First-principles data

At the r2SCAN+rVV10 level, Ag2InGaSe4 (I-4) shows a B_0 of 56 GPa.
According to r2SCAN+rVV10, tetragonal silver mercury indium telluride (AgHg2InTe4) (I-42m, #121) has a calculated energy gap of 0.05 eV.
According to r2SCAN+rVV10, orthorhombic Dy3BiO4Cl4 (Amm2, #38) (remark: 4f moments left out) has a net magnetization of 0.00 μB/atom.
According to DFT (r2SCAN), tetragonal Ag2CdGeTe4 (I-42m, #121) has a net magnetization of 0.00 μB/atom.
At the DFT (r2SCAN) level, orthorhombic scandium titanium nitride (Sc2TiN3) (Immm, #71) shows a net magnetization of 0.00 μB/atom.
At the DFT (r2SCAN) level, calcium ferrite-type MgAl2O4 shows an ε(0) of 14.5. In the lab, MgAl2O4 (spinel, Fd-3m) shows a static permittivity of 8.6 (ceramic, plasma-sprayed free-standing coating, at 10 kHz).
At the DFT (r2SCAN) level, trigonal Ba3Ge6O9N4 (P3, #143) shows a net magnetization of 0.00 μB/atom.
At the strained cells' levels (r2SCAN, without spin-orbit coupling) level, monoclinic rubidium tungsten oxide (Rb2W2O7) (P21/c, #14) shows a CBM deformation potential E_def of 2.6 eV.
At the DFT (r2SCAN) level, a (001) slab of monoclinic barium aluminum nitride (Ba3Al3N5) (C2/c, #15) (remark: may be polar) shows an E_surf of 0.76 J/m².
According to DFT (r2SCAN), Ba2LuNbO6 (Fm-3m) has a B_0 of 154 GPa.
According to DFT (r2SCAN), Ca2CuIn3 (Cm) has a volume per atom of 24.7 Å^3/atom.
According to DFT (r2SCAN), Ti11O14 (C2/m) has a heat of formation of -2.96 eV per atom.
At the r2SCAN+rVV10 with independent particles and HSE06's gap level, chalcostibite CuSbS2 shows a polarization anisotropy of the absorption onset of 0.09 eV, an IPA optical dielectric constant of 11.21 and an abs. coeff. (589 nm) of 7.42 per μm.
At the r2SCAN+D4 level, trigonal Cd4O3(OH)2 (P-3m1, #164) shows a D_calc of 7.03 g/cm3 and an energy relative to competing phases of 14 meV per atom.
According to r2SCAN+rVV10, a (21-31) slab of rhombohedral holmium scandium oxide (Ho3ScO6) (R-3, #148) has an E_surf of 1.63 J/m².
At the rev-vdW-DF2 level, monoclinic zirconium niobium telluride (ZrNbTe4) (C2/m, #12) shows a heat of formation of -0.64 eV per atom.
According to DFT (r2SCAN), Zr3GeO8 (I-42m) has a B_0 of 219 GPa.
According to r2SCAN, from the Fermi surface, Pt2Te3 (R-3m) has an average unscreened plasma frequency of 3.69 eV.
According to r2SCAN+rVV10, Ba4GeP4 (P-43n) has a phonon thermal conductivity κ_ph in the direction where it is highest, from the Boltzmann equation with r2SCAN at 300 K of 2.38 W/m-K.
According to DFT (r2SCAN), Er4Rh7Ge6 (Im-3m) has a ρ(300 K) of 48.3 μΩ·cm.
According to DFT (r2SCAN), orthorhombic lutetium copper silicide (Lu3Cu4Si4) (Immm, #71) has a shear elastic modulus of 90 GPa and a Young's modulus of 216 GPa.
At the DFT (r2SCAN) level, rhombohedral barium molybdenum oxide (Ba3Mo2O9) (R-3c, #167) shows a r2SCAN-BTE κ_l ∥ a at 300 K of 1.08 W/m-K, a κ_ph(300 K) parallel to b from the Peierls–Boltzmann equation at the r²SCAN level of 1.08 W/m-K, a κ_L along c at 300 K (r2SCAN-BTE) of 1.38 W/m-K, a phonon mean-free-path at a normalised accumulated thermal conductivity of 0.5 at 300 K (Peierls–Boltzmann equation, r²SCAN) of 5.9 nm, a κ_L (avg., isotopically pure, 300 K, r2SCAN-BTE) of 1.19 W/m-K and a proportion of heat-carrying phonon scattering due to four-phonon interactions in an r2SCAN BTE calculation at 300 K of 23.3 %.
At the DFT (r2SCAN) level, ScTiN2 (R-3m) (wavelength: 633, thickness: 10) shows an absolute reflectance anisotropy between polarizations at 633 nm of 7 points.
At the hybrid DFT (HSE06) level, tetragonal lead zirconium titanium oxide (Pb4ZrTi3O12) (I4mm, #107) shows a heat of formation of -2.41 eV per atom.